{"compound": "zinc-blende SiGe", "space_group": "F4̄3m", "system": "H interstitial defect, ordered alloy, lowest-energy configuration for each charge state", "method": "HSE", "remark": "not checked against measurements", "(+1/-1) charge transition level above the VBM at -1.5% hydrostatic volume change [eV]": 0.461, "(+1/-1) charge transition level above the VBM at +1.5% hydrostatic volume change [eV]": 0.536, "thermodynamic transition level +1/-1 above the valence band edge for -2% biaxial strain on (001), in the most stable defect orientation [eV]": 0.334, "thermodynamic transition level +1/-1 above the valence band edge for +2% biaxial strain on (001), in the most stable defect orientation [eV]": 0.386, "CTL (+1/-1) from the valence band edge at -1% strain, [110] uniaxial loading, most favourable orientation [eV]": 0.417, "CTL (+1/-1) from the valence band edge at +1% strain, [110] uniaxial loading, most favourable orientation [eV]": 0.478}
{"compound": "diamond cubic elemental silicon", "space_group": "Fd3̄m", "system": "substitutional Mn dopant, energetically preferred configuration in each charge state", "method": "HSE", "(+1/0) charge transition level above the VBM at -1.5% hydrostatic volume change [eV]": 0.277, "(+1/0) charge transition level above the VBM at +1.5% hydrostatic volume change [eV]": 0.290, "thermodynamic transition level +1/0 above the valence band edge for +2% biaxial strain on (001), in the most stable defect orientation [eV]": 0.056, "CTL (+1/0) from the valence band edge at -1% strain, [110] uniaxial loading, most favourable orientation [eV]": 0.165}
{"compound": "baddeleyite-type hafnium(IV) oxide", "system": "N-Li pair (N_O–Liᵢ), energetically preferred configuration in each charge state", "method": "HSE", "remark": "the pair may not be bound; its two charges lie on unlike sites or axes; not checked against measurements", "(+2/0) charge transition level above the VBM at -1.5% hydrostatic volume change [eV]": 1.442, "(+2/0) charge transition level above the VBM at +1.5% hydrostatic volume change [eV]": 1.478, "ε(+2/0) − E_VBM at -2% biaxial (001) strain [eV]": 1.530, "CTL (+2/0) referenced to the valence band edge at -1% strain, uniaxial loading along [100] [eV]": 1.487, "CTL (+2/0) referenced to the valence band edge at +1% strain, uniaxial loading along [100] [eV]": 1.424}
{"compound": "alpha-quartz silicon(IV) oxide", "system": "P-vacancy pair (P_Si–V_O), energetically preferred configuration in each charge state", "method": "HSE", "remark": "the supercell may bias an open shell's anisotropy; depends on the cell's size; not checked against measurements", "(0/-1) charge transition level above the VBM at -1.5% hydrostatic volume change [eV]": 6.063, "(0/-1) charge transition level above the VBM at +1.5% hydrostatic volume change [eV]": 6.085, "ε(0/-1) − E_VBM at -2% biaxial (001) strain [eV]": 6.296, "CTL (0/-1) from the valence band edge at -1% strain, [100] uniaxial loading, most favourable orientation [eV]": 6.095, "CTL (0/-1) from the valence band edge at +1% strain, [100] uniaxial loading, most favourable orientation [eV]": 5.981}
{"compound": "m-zirconium(IV) oxide", "system": "Nb at the Zr position, energetically preferred configuration in each charge state", "method": "HSE", "remark": "the supercell may bias an open shell's anisotropy; not checked against measurements", "(+1/0) charge transition level above the VBM at -1.5% hydrostatic volume change [eV]": 3.882, "(+1/0) charge transition level above the VBM at +1.5% hydrostatic volume change [eV]": 3.811, "ε(+1/0) − E_VBM at -2% biaxial (001) strain [eV]": 4.015, "ε(+1/0) − E_VBM at +2% biaxial (001) strain [eV]": 3.731, "CTL (+1/0) referenced to the valence band edge at -1% strain, uniaxial loading along [100] [eV]": 3.882, "CTL (+1/0) referenced to the valence band edge at +1% strain, uniaxial loading along [100] [eV]": 3.789}
{"compound": "wurtzite aluminium nitride", "system": "vacancy-vacancy pair (V_Al–V_N), energetically preferred configuration in each charge state", "method": "HSE", "remark": "not checked against measurements", "(0/-1) charge transition level above the VBM at -1.5% hydrostatic volume change [eV]": 2.241, "(0/-1) charge transition level above the VBM at +1.5% hydrostatic volume change [eV]": 2.395, "ε(0/-1) − E_VBM at -2% biaxial (001) strain [eV]": 2.309, "ε(0/-1) − E_VBM at +2% biaxial (001) strain [eV]": 2.320, "CTL (0/-1) from the valence band edge at -1% strain, [100] uniaxial loading, most favourable orientation [eV]": 2.329, "CTL (0/-1) from the valence band edge at +1% strain, [100] uniaxial loading, most favourable orientation [eV]": 2.337}
{"compound": "4H-carborundum", "system": "Ta at the Si position, energetically preferred configuration in each charge state", "method": "HSE", "remark": "not checked against measurements", "(0/-1) charge transition level above the VBM at -1.5% hydrostatic volume change [eV]": 3.112, "(0/-1) charge transition level above the VBM at +1.5% hydrostatic volume change [eV]": 3.078, "ε(0/-1) − E_VBM at +2% biaxial (001) strain [eV]": 2.901, "CTL (0/-1) from the valence band edge at +1% strain, [100] uniaxial loading, most favourable orientation [eV]": 3.061}
{"compound": "hexagonal gallium mononitride", "system": "B-N pair (B_Ga–Nᵢ), energetically preferred configuration in each charge state", "method": "HSE", "remark": "not checked against measurements", "(+1/0) charge transition level above the VBM at -1.5% hydrostatic volume change [eV]": 1.413, "(+1/0) charge transition level above the VBM at +1.5% hydrostatic volume change [eV]": 1.463, "ε(+1/0) − E_VBM at -2% biaxial (001) strain [eV]": 1.328, "ε(+1/0) − E_VBM at +2% biaxial (001) strain [eV]": 1.366, "CTL (+1/0) from the valence band edge at -1% strain, [100] uniaxial loading, most favourable orientation [eV]": 1.369, "CTL (+1/0) from the valence band edge at +1% strain, [100] uniaxial loading, most favourable orientation [eV]": 1.405}
{"compound": "corundum (aluminum(III) oxide)", "system": "Li at the Al position, energetically preferred configuration in each charge state", "method": "HSE", "remark": "the supercell may bias an open shell's anisotropy; not checked against measurements", "(-1/-2) charge transition level above the VBM at -1.5% hydrostatic volume change [eV]": 1.477, "(-1/-2) charge transition level above the VBM at +1.5% hydrostatic volume change [eV]": 1.458, "ε(-1/-2) − E_VBM at -2% biaxial (001) strain [eV]": 1.431, "ε(-1/-2) − E_VBM at +2% biaxial (001) strain [eV]": 1.311, "CTL (-1/-2) from the valence band edge at -1% strain, [100] uniaxial loading, most favourable orientation [eV]": 1.461, "CTL (-1/-2) from the valence band edge at +1% strain, [100] uniaxial loading, most favourable orientation [eV]": 1.439}
{"compound": "β-trisilicon tetranitride", "system": "Au interstitial defect, energetically preferred configuration in each charge state", "method": "HSE", "remark": "the supercell may bias an open shell's anisotropy; not checked against measurements", "(0/-1) charge transition level above the VBM at -1.5% hydrostatic volume change [eV]": 3.465, "(0/-1) charge transition level above the VBM at +1.5% hydrostatic volume change [eV]": 3.473, "ε(0/-1) − E_VBM at -2% biaxial (001) strain [eV]": 3.382, "ε(0/-1) − E_VBM at +2% biaxial (001) strain [eV]": 3.533, "CTL (0/-1) referenced to the valence band edge at -1% strain, uniaxial loading along [100] [eV]": 3.447, "CTL (0/-1) referenced to the valence band edge at +1% strain, uniaxial loading along [100] [eV]": 3.467}
{"compound": "monoclinic indium gallium zinc oxide (InGaZnO₄)", "space_group": "P2/m", "system": "F interstitial defect, ordered-cation model, ground-state structure for each q", "method": "HSE", "remark": "the same atoms are lower as another defect; the supercell may bias an open shell's anisotropy; not checked against measurements", "(+1/0) charge transition level above the VBM at -1.5% hydrostatic volume change [eV]": 0.413, "(+1/0) charge transition level above the VBM at +1.5% hydrostatic volume change [eV]": 0.494, "ε(+1/0) − E_VBM at -2% biaxial (001) strain [eV]": 0.486, "ε(+1/0) − E_VBM at +2% biaxial (001) strain [eV]": 0.406, "CTL (+1/0) referenced to the valence band edge at -1% strain, uniaxial loading along [100] [eV]": 0.448, "CTL (+1/0) referenced to the valence band edge at +1% strain, uniaxial loading along [100] [eV]": 0.465}
{"compound": "bixbyite diindium trioxide", "space_group": "Ia3̄", "system": "Al-C pair (Al_In–C_O), energetically preferred configuration in each charge state", "method": "HSE", "remark": "not checked against measurements", "(+4/+2) charge transition level above the VBM at -1.5% hydrostatic volume change [eV]": 2.189, "thermodynamic transition level +4/+2 above the valence band edge for -2% biaxial strain on (001), in the most stable defect orientation [eV]": 2.096, "thermodynamic transition level +4/+2 above the valence band edge for +2% biaxial strain on (001), in the most stable defect orientation [eV]": 2.252, "CTL (+4/+2) from the valence band edge at -1% strain, [110] uniaxial loading, most favourable orientation [eV]": 2.214, "CTL (+4/+2) from the valence band edge at +1% strain, [110] uniaxial loading, most favourable orientation [eV]": 2.246}